Simulation summary

SevenNet-0 (machine-learned potential) run on CeSn₃S₈ [Pm3̄m] (remark: doubtful: the cell and its end members may not have kept one structure) finished: energy relative to the composition-weighted average of CeS₂ and SnS₂ in their Fm3̄m forms = 40.10 meV/atom
MS1 run on Ce₃SnS₈ [Pm3̄m] (remark: doubtful: the cell and its end members may not have kept one structure) finished: energy relative to the composition-weighted average of CeS₂ and SnS₂ in their Fm3̄m forms = 17.31 meV/atom